{"compound": "ordered In0.5Ga0.5As", "system": "primary knock-on gallium atom, CuAu-ordered zinc-blende lattice, recoiling atom coordinated by 4 As, 144-atom supercell at 0 K, launched along [0.33 -1 -0.5] (25° from the nearest bonded neighbour), 1.0 Å impact parameter on the As atom 2.3 Å ahead, one trajectory, recoil energy 11.9 eV", "method": "r²SCAN molecular dynamics", "PKA displacement at t = 57.13 fs [Å]": 1.86, "PKA displacement at t = 90.4 fs [Å]": 2.53, "PKA displacement at t = 131.74 fs [Å]": 2.80, "PKA displacement at t = 199.24 fs [Å]": 2.61, "PKA displacement at t = 290.06 fs [Å]": 2.58, "PKA displacement at t = 436.63 fs [Å]": 2.53}
{"compound": "CH3OH(a) → CH3(a) + OH(a) on chlorine-precovered molybdenum (110) at 5.3 Cl nm⁻²", "system": "surface cell area 1.12 nm²", "method": "rev-vdW-DF2", "remark": "not checked against measurements; the layer rearranges into a higher form than its reference, and a lower one may exist", "ΔE_rxn (species adsorbed separately) [eV]": -1.21}
{"compound": "Ce-substituted Pca2₁ HfO2, 12.5% of cation sites", "system": "uniform cation-plane-crossing switching path through Pbcm (oxygen crosses), (111) film, ε_biax = +2%, one quasirandom Hf28Ce4O64 cell", "method": "LDA", "remark": "not checked against measurements", "energy barrier for polarization reversal [meV per formula unit]": 172.4, "energy difference between the reversed and initial states at fixed dopant positions [meV per formula unit]": -7.5, "Psp (half the switching charge along c) [μC/cm2]": 74.3}
{"compound": "bilayer of GaSe-type GaInS2 (S-Ga-In-S from the bottom) on HfSe2 in AbC AccA stacking", "system": "stacking order: bottom → top, anions: uppercase, in-plane lattices: strained to match", "method": "LDA", "remark": "not checked against measurements", "interlayer gap Δz between the interfacial atomic planes [Å]": 2.936, "ΔV (top vacuum − bottom vacuum) [mV]": -344.4, "rigid-layer shear mode frequency [cm⁻¹]": 15.6, "ω_LBM (rigid layers) [cm⁻¹]": 30.3}
{"compound": "Si0.5Ge0.5(100)-p(2×2) (clean, asymmetric-dimer model)", "system": "Si atom (in SiH3; bonded to 3 H, and to Ge of the surface) of reacted trisilylamine (split into SiH3 (on Ge) and H6NSi2 (on Si)), θ = 0.82 nm⁻²", "method": "r²SCAN ΔSCF on r²SCAN+rVV10 geometries", "remark": "not checked against measurements; one random arrangement of the alloy; other products may be lower", "Si 2p3/2 binding energy shift relative to Si bonded to 3 H and N in gas-phase SiH3(NSi2H6) [eV]": -2.05, "initial-state term of the Si 2p3/2 core-level shift versus Si with 3 H and N neighbours in SiH3(NSi2H6) vapour [eV]": 0.20, "Si 2p3/2 core-level shift, final-state (screening) term, referenced to Si bound to 3 H and N in gaseous SiH3(NSi2H6) [eV]": -2.25}
{"compound": "SiHCl3 adsorbed on Ni/Si-terminated NiSi(111) precovered with 1.3 iPr-amd per nm²", "system": "1.54 nm² cell, iPr-amd: N,N'-diisopropylacetamidinate", "method": "optB88-vdW//rev-vdW-DF2", "remark": "the same calculation in rev-vdW-DF2 missed its lab check on clean surfaces; the clean surface's cell may differ in width", "change in E_ads with respect to the pristine surface (positive = less strongly bound) [eV]": -0.16}
{"compound": "tantalum- and lithium-doped TiO2 anatase (3 Ta and 1 Li in place of titanium in 16 formula units)", "system": "most stable arrangement identified, unstressed, Pmm2 (No. 25), ideal anatase frame with a ≤ b", "method": "PBEsol", "remark": "not checked against measurements; the cell is polar, so this may be a frozen ferroelectric's response; includes local shifts around the defects", "point-charge polarization with formal ionic charges [μC/cm2]": 2.5}
{"compound": "sapphire (Al2O3)", "system": "nearest-neighbor Mg_{Al}–Si_{Al} pair, charge 0, atom: Si with 6 O at 1.80 to 1.84 Å, part of the defect", "method": "PBEsol ΔSCF on r²SCAN geometries", "remark": "such values missed their lab check; the frozen core may make Si's shifts 10 to 20% too large", "Si 2p BE shift referenced to the silicon-on-aluminum defect with charge +1 [eV]": -0.50}
{"compound": "hydroxylated (101) face of α-cristobalite SiO2 with 4.9 OH nm⁻² present as single silanols", "system": "band of the antisymmetric C-H stretch of CH3 bonded to In (4 modes per cell) at the reacting site after the step Hf-O-H* + InMe3 → Hf-O-InMe2* + CH4 (earlier: HfCl4 binds at O-H and loses Cl as HCl, then H2O replaces the grafted group's Cl with OH, releasing HCl (three times)), cell area 1.6 nm²", "method": "PBEsol", "remark": "not checked against measurements; noisy force constants; the product may have lower forms", "IR intensity per cell with the field normal to the surface [km/mol]": 4.9}
{"compound": "reaction Al(Me-amd)(C2H5)2* → Al(C2H5)2* + Me-amd* on Al-terminated Ni2Al3(10-11)", "system": "Me-amd: N,N'-dimethylacetamidinate", "method": "harmonic transition-state theory on RPBE//rev-vdW-DF2", "log10 of the rate constant of the forward reaction in s⁻¹ at 200 °C": 5.3, "log10 of the rate constant of the forward reaction in s⁻¹ at 300 °C": 6.8, "log10 of the rate constant of the forward reaction in s⁻¹ at 400 °C": 7.9, "log10 kb (s⁻¹ per site, unit coverages) at 300 °C": -1.4, "log10 of the reactive uptake coefficient per gas-surface collision at T = 300 °C": -12.3}
{"compound": "OH/H-terminated Si(100)-(2×1) (one of each per dimer, all OH on the same side of the dimer row)", "system": "C atom (bonded to 3 H and C; one of 4 alike) of intact adsorbed Hf(NEtMe)4, θ = 0.42 nm⁻²", "method": "r²SCAN ΔSCF on r²SCAN+rVV10 geometries", "remark": "not checked against measurements; the surface is metastable, as it has a lower form; at best metastable, as a reacted form is lower", "C 1s core-level shift vs. C bound to 3 H and another C in gas-phase TEMAH [eV]": -0.64, "carbon 1s initial-state core-level shift relative to C bonded to 3 H and C in gaseous Hf(NEtMe)4 [eV]": 0.11, "final-state effect on the carbon 1s binding-energy shift relative to carbon bonded to 3 H and C in gas-phase Hf(NEtMe)4 [eV]": -0.75}
{"compound": "CH3CH(CH3)N* → CH3C(CH3)N* + H* on Al/Cu-terminated θ-CuAl2(101)", "method": "rev-vdW-DF2", "C-H separation at the saddle point for the dissociating bond [Å]": 1.61, "TS imaginary mode frequency with a frozen slab (absolute value) [cm⁻¹]": 963, "net Bader charge of the adsorbate at the transition state [e]": -1.55, "E_ZPE(TS) − E_ZPE(IS) [eV]": -0.21}
{"compound": "monoclinic HfO2", "space_group": "P21/c", "system": "nearest-neighbor Si_{Hf}–Li_{i} pair, charge 0, spin 1/2, about C1 symmetry, nucleus: O with 1 Li at 2.04 Å and 3 Hf at 2.10 to 2.15 Å, 2.87 Å from the atom with the most spin", "method": "r²SCAN on HSE06 geometries", "remark": "this charge is never the stable one; in a test radical the isotropic part was over 25% off the all-electron value", "¹⁷O isotropic hyperfine coupling constant [MHz]": -36.8, "¹⁷O anisotropic HFCC A_aniso (A∥ = A_iso + 2A_aniso) [MHz]": -5.14}
{"compound": "a C dangling bond (backed by three C) near the interface of SiO2 on diamond(111)", "system": "0.7 Å into the diamond from interface 1, total charge 0, reaction: C• + HF → C-F + H", "method": "HSE06", "remark": "one path at one site in one model; not checked against measurements", "energy of the initial state with respect to the neutral dangling bond plus free HF [eV]": -0.02, "apparent reaction barrier measured from the isolated neutral dangling bond and gaseous HF [eV]": 3.22, "formation energy of the final state from the neutral dangling bond and gas-phase HF [eV]": 2.15, "energy of the separated products relative to the separated reactants [eV]": 2.03}
{"compound": "amorphous oxide of In and Zn in the atomic ratio 1:2", "system": "Zn atom (bonded to 4 O at 1.92 to 1.98 Å), melt-quench model no. 3, without defects", "method": "r²SCAN with semicore states", "remark": "such values missed their lab check; a learned potential made the glass", "⁶⁷Zn NQCC (C_Q) [MHz]": 17.6}
{"compound": "rock-salt PbS", "system": "Ta_{Pb}", "method": "r²SCAN+rVV10 with HSE06 band edges + a hydrogenic model with r²SCAN's band mass", "remark": "spin-orbit coupling matters here, and is left out; less sure for a partly filled d or f shell; this method missed its lab check", "ε(2+/3+) − Ev [eV]": 0.80, "Ec − ε(2+/3+) [eV]": 0.01, "ε(+/2+) − Ev [eV]": 0.80, "Ec − ε(+/2+) [eV]": 0.00, "ε(0/+) − Ev [eV]": 0.80, "Ec − ε(0/+) [eV]": 0.00}
{"compound": "aqueous Ge(SiH3)(OH)2-SiH3 + HF reaction (Ge–Si cleavage, SiGe cluster model)", "system": "associative pathway, 6 additional explicit waters, etchant concentration 1 mol/L", "method": "PBE0-D3(BJ)/SMD//B3LYP-D4", "remark": "this method missed its lab check; the change with temperature is unreliable; ωB97M-V's barriers for Ge and SiGe are far above those from measured etch rates", "per-bond log10 TST rate (rate in s⁻¹) for 1 M etchant at T = 80 °C": -9.5}
{"compound": "amorphous oxide of Ga and Zn in the atomic ratio 1:5", "system": "Zn atom (bonded to 4 O at 1.98 to 2.07 Å), melt-quench model no. 6, without defects", "method": "r²SCAN with semicore states", "remark": "such values missed their lab check; a learned potential made the glass", "⁶⁷Zn NQCC (C_Q) [MHz]": 14.1}
{"compound": "amorphous In2O3", "system": "O atom (bonded to 4 In at 2.22 to 2.32 Å), defect-free, quenched sample 5", "method": "r²SCAN with semicore states", "remark": "such values missed their lab check; a learned potential made the glass; the sign means little, as η is near 1", "oxygen-17 quadrupolar coupling C_Q [MHz]": 2.12}
{"compound": "amorphous multicomponent oxide with In, Ga and Zn cations in a mole ratio of 3:1:1", "system": "In atom (neighbours O at 2.12, 2.17, 2.17, 2.20 and 2.36 Å; H at 1.93 Å; nearest metal In at 3.16 Å; 1.93 Å from the defect) at an O vacancy holding two H (charge +2; as one H on metal and a hydroxyl; the missing O was bonded to 3 In and 1 Zn; nearest metals In at 2.1 Å, In at 2.2 Å, Zn at 2.7 Å, In at 2.7 Å and Zn at 2.9 Å)", "method": "r2SCAN", "remark": "not checked against measurements; a learned potential made the glass; without the cell's charged background, about 0.2 eV higher per unit of positive charge; with the core hole its sign may differ", "ΔEB(In 1s, initial state) with respect to the pristine-film In average [eV]": 0.17, "initial-state In 1s core-level shift (CLS) from the same atom's binding energy in the pristine structure [eV]": 0.26}
{"compound": "ferroelectric o-phase (Pca21) HfO2 (001) layer between two grounded Ti-terminated TiN (111) contacts", "system": "8 cation planes thick, rock-salt TiN strained to fit the film, abrupt single-domain model, polarization counted from cubic fluorite, with 1 O added for each outermost cation at its top interface, polarized toward the top interface", "method": "spin-polarized r²SCAN+rVV10 on geometries relaxed without spin", "remark": "not checked against measurements; includes any change in the interface's reconstruction", "energy relative to the stoichiometric interface (O2 reference at 0 K, uncorrected) [eV per O added]": -5.57}
{"compound": "amorphous multicomponent oxide with In, Ga and Zn cations in a mole ratio of 1:4:1", "system": "O atom (bonded to 3 Ga at 1.84 to 2.01 Å), melt-quench model no. 3, without defects", "method": "r²SCAN with semicore states", "remark": "such values missed their lab check; a learned potential made the glass; the sign means little, as η is near 1", "oxygen-17 quadrupolar coupling C_Q [MHz]": -3.35}
{"compound": "ordered AlSb0.75As0.25", "space_group": "P-43m", "system": "Cu_{Al}, ordered alloy", "method": "HSE06", "remark": "spin-orbit coupling matters here, and is left out; less sure for a partly filled d or f shell; this method missed its lab check", "ε(−/0) − Ev [eV]": 0.33, "Ec − ε(−/0) [eV]": 1.10, "ε(2−/−) − Ev [eV]": 0.84, "Ec − ε(2−/−) [eV]": 0.58}
{"compound": "sphalerite ZnTe", "system": "nearest-neighbor V_{Te}–V_{Te} pair, charge-state-specific ground-state geometry", "method": "r2SCAN", "remark": "not checked against measurements", "defect relaxation volume for q = 0 [Å3]": -24.5, "min. slope of formation energy vs. (001) biaxial tensile strain across orientational variants of the defect, charge 0 [meV/%]": 43, "maximum dE_f/dε over defect orientations for biaxial tensile strain in the (001) plane, charge state 0 [meV/%]": 124, "dE_f/dε for uniaxial stress ∥ [110] (ε > 0 in tension, q = 0, min. over orientations) [meV/%]": 9, "strain sensitivity of the defect formation energy under [110] uniaxial tensile stress, signed maximum over orientations (q = 0) [meV/%]": 87}